Calculated properties

compound  space group  case  theory  remark  result
4H-SiC  P63mc  S on C's site next to a vacancy of Si, 4H polytype, charge -1, spin 1/2, on the hexagonal site of C and the quasi-cubic site of Si, about C1 symmetry, nucleus: C with 3 Si at 1.79 Å, 3.41 Å from the atom with the most spin  r2SCAN on HSE06 geometries  in a test radical the isotropic part was over 25% off the all-electron value  isotropic ¹³C hyperfine coupling constant 11.9 MHz; dipolar ¹³C hyperfine coupling constant T (A∥ = a_iso + 2T) 4.59 MHz
diamond (C)  -  Mg_C-Be_C pair, charge 0, spin 1, about C3v symmetry, nucleus: C with 4 C at 1.54 to 1.55 Å, 2.52 Å from the atom with the most spin, mean of 3 alike  DD-PBE0 on HSE06 geometries  -  isotropic ¹³C hyperfine coupling constant 2.79 MHz; dipolar ¹³C hyperfine coupling constant T (A∥ = a_iso + 2T) -0.60 MHz; Voronoi spin population of the atom 0.010 electrons